First-principles data

Compound & Space group & System & Theory & Remark & Result \\
\hline
Mo2Se3Te & No. 156 & arsenic substituting for tellurium, 1-in-4 replacement & WC & doubtful & net spin moment of the cell 0.030 μB; largest spin moment on one atom 0.005 μB \\
Nb2TaSrC6 & No. 8 & - & PBE & - & volume 12.7 Å³/atom \\